First-principles data

Formula & Space group & Case & lab value & Method & Remark & Result \\
\hline
Ti$_3$WPd$_2$ & Cmmm, no. 65 & 1.5 GPa & - & SG4 & - & cell volume per atom 15.2 Å3/atom \\
YSbO$_2$S & P3m1, no. 156 & - & - & MACE-MPA-0+D3(BJ) (machine-learned potential) & - & formation enthalpy -2.21 eV atom⁻¹ \\
CaTlSeI & R3m, no. 160 & - & - & r2SCAN+rVV10 & - & lowest q = 0 optical phonon frequency ν$_{opt}$ (minus sign if imaginary) 47.56 1/cm \\
ordered Cd$_{0.75}$Hg$_{0.25}$Te & P3m1, no. 156 & - & Cd0.75Hg0.25Te (alloy, F-43m): optical gap 1.03 eV (film, electrodeposited, annealed at 300 C, optical absorption) & HSE06 & - & calculated E$_g$ (direct) 0.958 eV \\
Ru$_4$PtAl$_5$ & P4/mmm, no. 123 & - & - & MACE-MPA-0 (machine-learned potential) & - & G$_{VRH}$ 110.9 GPa; VRH-averaged elastic modulus E 280.9 GPa; elastic tensor component C$_{11}$ 345.2 GPa; elastic tensor component C$_{12}$ 131.7 GPa; elastic tensor component C$_{13}$ 121.7 GPa; elastic tensor component C$_{33}$ 364.2 GPa \\
BaZnOSe & P3m1 & - & - & HSE06 & - & calculated E$_g$ (direct) 2.967 eV; reciprocal of the direction-averaged inverse hole effective mass 0.392 m0 \\
ordered In$_{0.8}$Ga$_{0.2}$As & I$\bar{4}$, no. 82 & constrained to the In$_4$GaP$_5$ lattice & In0.8Ga0.2As (alloy, F-43m): band gap 0.51 eV (film, 300 K, direct, epitaxial single crystal on (100) GaAs, n = 1e17 to 1e18 cm-3, electroreflectance) & PBEsol & - & calculated E$_g$ (direct) 0.329 eV \\
Mg5CdO6 & P-3m1 & on the lattice of Mg5ZnO6 & - & DD-r2SCANH & - & calculated band gap 6.07 eV \\
NiAlGe & F-43m & - & - & r2SCAN & - & electronic DOS in a window of about ±0.2 eV centered on the Fermi energy 0.330 states/eV per atom; mean Fermi velocity ⟨v$_F$⟩ 9.203 10⁵ m/s \\
LiC2O2 & C2/m & - & - & PBEsol & without LO-TO splitting & highest optical phonon frequency at Γ 1831 1/cm \\
BaCa$_2$ZnO$_4$ & Cmmm, no. 65 & - & - & r2SCAN+D4 & - & reciprocal of the direction-averaged inverse hole effective mass 0.867 m0 \\
InGa$_5$P$_6$ & R3, no. 146 & - & - & HSE06 & - & calculated E$_g$ (direct) 2.086 eV \\
Sr$_2$Ge & Fm$\bar{3}$m, no. 225 & - & - & PBEsol & doubtful: the gap is so narrow that the bands may be inverted & average electron effective mass 0.52 m0 \\
LuPd$_2$Ag & P4/mmm, no. 123 & - & - & PET-OMat-S (machine-learned potential) & - & bulk modulus B$_0$ 117 GPa \\
SrAu$_2$AgZn$_2$ & C2/m, no. 12 & - & - & HISS & - & calculated band gap 0.00 eV \\
NbMoSeTe3 & P3m1 & +3% biaxial strain in the (0001) plane & - & HSE06 & - & net magnetization 0.16 μB/atom \\